First-principles data

orthorhombic WOI3 in Pnnm
functional: optB88-vdW//rev-vdW-DF2
remark: not checked against measurements; open d shells are described poorly without a U
enthalpy of formation at 298 K, harmonic phonons, from solid W with O2 gas at 1 bar and I2 gas at 1 bar: -1.018 eV atom⁻¹

monoclinic WCl4 (tungsten(IV) chloride) in C2/m
functional: r²SCAN+rVV10//rev-vdW-DF2
remark: not checked against measurements; has imaginary modes
harmonic-phonon reaction enthalpy for formation from solid W and Cl2 gas (298 K, 1 bar): -1.095 eV atom⁻¹

hexagonal WB4 (tungsten tetraboride) in P63/mmc
functional: RPBE//rev-vdW-DF2
remark: not checked against measurements
enthalpy of formation at 298 K (harmonic approximation): -0.241 eV atom⁻¹

V4P3 in Cmcm
functional: optB88-vdW//rev-vdW-DF2
remark: not checked against measurements
heat of formation at 298 K from solid vanadium and black phosphorus, with harmonic phonons: -0.827 eV atom⁻¹